| Formula | Space group | Theory | Result |
|---|---|---|---|
| Nb2Co5ZnB2 | P4/mbm | DFT (r2SCAN) | largest sphere-integrated spin magnetic moment 1.01 μ_B; ΔE (lowest non-altermagnetic order minus lowest altermagnetic order) -15 meV per magnetic atom |
| Hf4ZrCu | P4/mmm | DFT (r2SCAN) | bulk modulus 109 GPa |